First-principles data

With r2SCAN meta-GGA, we obtain for the (111) TiW<sub>7</sub> surface [P4/mmm, No. 123] a work function φ of 4.15 eV.
Calculations on the (105) surface of Ba6SrBi3F8 [P4/mmm] with GGA-PBEsol yield a work function φ of 2.85 eV.
With r2SCAN meta-GGA, we obtain for the (103) surface of NdAg2Ge2 [I4/mmm] a work function φ of 4.04 eV.
Calculations on the (10-12) ErWB<sub>4</sub> surface [P6/mmm, No. 191] with r2SCAN meta-GGA yield a work function φ of 3.90 eV.